LDA predicts that an ultrathin sheet of MoSe2 has an electron affinity of 3.95 eV. r2SCAN predicts that an ultrathin sheet of GeBi2Se2Te2 (uniaxially strained in-plane by -2%, normal to a shortest lattice vector) (remark: doubtful) has an electron affinity of 4.32 eV. PBE gives an ultrathin sheet of ordered Hf0.5Zr0.5Si0.5Ge0.5Te4 an electron affinity of 3.97 eV. PBEsol predicts that an ultrathin sheet of ordered Cd0.5Hg0.5Br2 has an electron affinity of 4.70 eV. LDA gives a sheet of SnBiInTe4 (+1.5% biaxial strain in its plane) (remark: doubtful) an electron affinity of 4.78 eV. HSEsol gives an ultrathin sheet of SnS2 (both in-plane lattice constants changed by +2%) an electron affinity of 5.12 eV. r2SCAN predicts that an ultrathin sheet of WSeTe (remark: doubtful) has an electron affinity of 4.08 eV. HSEsol predicts that an ultrathin sheet of Sb2Te3 has an electron affinity of 4.41 eV. LDA predicts that a sheet of NaBiCl4 (+1% biaxial strain in its plane) has an electron affinity of 5.05 eV. WC gives a sheet of Ga2SeS (remark: doubtful) an electron affinity of 3.46 eV. HSE06 gives a sheet of HfSnSeS3 (+2% uniaxial strain along a shortest lattice vector) an electron affinity of 6.02 eV. HSE06 predicts that an ultrathin sheet of ordered InTe0.5Se0.5 (remark: doubtful) has an electron affinity of 4.13 eV. r²SCAN+rVV10 gives an ultrathin sheet of MoSSe (uniaxially strained in-plane by +2%, normal to a shortest lattice vector) (remark: doubtful) an electron affinity of 4.52 eV. optB88-vdW gives an ultrathin sheet of ordered Sn0.375Ge0.625S0.375Se0.625 (remark: doubtful) an electron affinity of 4.11 eV. HSE06 predicts that an ultrathin sheet of ordered In0.5Ga0.5Se (both in-plane lattice constants changed by +1.5%) (remark: doubtful) has an electron affinity of 4.43 eV. PBEsol predicts that an ultrathin sheet of W2MoS5Se (remark: doubtful) has an electron affinity of 3.84 eV. WC predicts that a sheet of CdBrI (-0.8% biaxial strain in its plane) (remark: doubtful) has an electron affinity of 3.72 eV. HSE06@PBE gives an ultrathin sheet of BiSbTe3 (both in-plane lattice constants changed by +1%) an electron affinity of 4.24 eV. r2SCAN predicts that a sheet of ScBCO (remark: doubtful) has an electron affinity of 3.96 eV. PBE predicts that an ultrathin sheet of AuBr (both in-plane lattice constants changed by +2%) has an electron affinity of 3.24 eV. LDA predicts that an ultrathin sheet of C (uniaxially strained in-plane by +1%, normal to a shortest lattice vector, remaining dimensions unchanged) has an electron affinity of 4.52 eV. PBEsol predicts that an ultrathin sheet of Bi2GaSbTe6 (in the unit cell of Bi2InSbTe6) has an electron affinity of 4.58 eV. HSE06@PBE predicts that an ultrathin sheet of ordered MoS1.5Se0.5 (remark: doubtful) has an electron affinity of 3.35 eV. PBE+SOC predicts that an ultrathin sheet of ordered W0.5Mo0.5Se2 (both in-plane lattice constants changed by -0.5%) has an electron affinity of 3.64 eV.